AM05 predicts that substitutional Sb on the Si site (next to 3 Ru, 4 Sc and 2 Ti) in Sc2TiRu3Si3 (Cm) (site fraction 1/9) (remark: doubtful: it includes the strain energy of another functional's geometry) has a substitution energy of 1.05 eV.

vdW-DF3-opt1 predicts that a neutral Sr vacancy in Sr2Rh4CuSb3 (P-4m2) (30-atom cell, from the pure elements) (remark: doubtful: it includes the strain energy of another functional's geometry) has an E_f of 3.70 eV.

r²SCAN predicts that substitutional B on the C site (next to 3 Mo and 3 Ti) in Ti2MoC2Si (P-6m2) (site fraction 1/16) has an a-axis length of 3.079 angstrom, a c of 17.42 angstrom, an average distance from the impurity site to the 6 nearest atoms of 2.182 angstrom and a change in cell volume per atom of 0.290 %.

HSE06 predicts that the (110) Nb6CP2 surface (C2/m) (film 12.7 angstroms in thickness) has an electron work function of 3.61 eV.

PBEsol gives Nb substituting for Sn in Ag2CdSnS4 (Pmn21) (1 in 4) a calculated widest gap in the density of states around EF of 0.628 eV and a calculated HOMO-LUMO gap of 0.000 eV.

HSE06 predicts that substitutional Ge on the O site (site 1 of 3) in α-MoO3 (doped with 4.17% germanium) (remark: doubtful: the moment doesn't fit the electron count, so bands are partly filled on this k-mesh) has a calculated HOMO-LUMO gap of 0.000 eV, a total spin moment ms of the cell of 1.5 Bohr magnetons and a maximum local spin moment of 0.396 Bohr magnetons.

r²SCAN gives the (010) In2GaP2Sb surface (Imm2) (film 18.8 angstroms in thickness) a calculated band gap of 0.95 eV.

r²SCAN predicts that InAl2P2Sb (Cm) has an a-axis length of 13.60 angstrom, a lattice parameter b of 4.130 angstrom and a c of 5.851 angstrom.

BEEF-vdW predicts that substitutional Pb on the Ge site in ScAlGe (I4/mmm) (site fraction 1/10) (remark: doubtful: it includes the strain energy of another functional's geometry) has a substitution energy of 1.49 eV.

r²SCAN predicts that a neutral Rh-on-Ta antisite in TaRhCu2 (I-4m2) (calculated in a cell of 36 atoms) has an average DOS within approximately ±0.4 eV of the Fermi level of 0.502 states/eV per atom.

HSE06 gives TiNiAl2 (P3m1) an average DOS within approximately ±0.4 eV of the Fermi level of 0.368 states/eV per atom.

r²SCAN gives Sc4C2SSe (P-6m2) a volume of 15.9 A^3/atom.

PET-OMat-S (machine-learned potential) gives HfNbCS (P-6m2) a Voigt–Reuss–Hill shear modulus of 116.5 GPa, a Young's modulus (Voigt–Reuss–Hill average) of 288.4 GPa, a single-crystal elastic constant C11 of 321.5 GPa, a single-crystal elastic constant C12 of 102.7 GPa, a single-crystal elastic constant C13 of 119.2 GPa and a single-crystal elastic constant C33 of 324.5 GPa.

PBEsol predicts that the (001) NaMoF6 surface (Fm-3m) (film 4.2 angstroms in thickness) has a maximum local spin moment of 0.811 Bohr magnetons.

LDA gives Au substituting for Se (site 2 of 2) in GaSe (P-6m2) (1 in 16) (remark: doubtful) a total spin moment ms of the cell of 0.219 Bohr magnetons and a maximum local spin moment of 0.030 Bohr magnetons.

TASK predicts that the (10-10) HfPo surface (P63/mmc) (film 9.6 angstroms in thickness) (remark: doubtful: the cells may differ in a second way, such as a distortion that only some of them made, so their differences needn't come from the stated change) has an electron work function of 3.50 eV.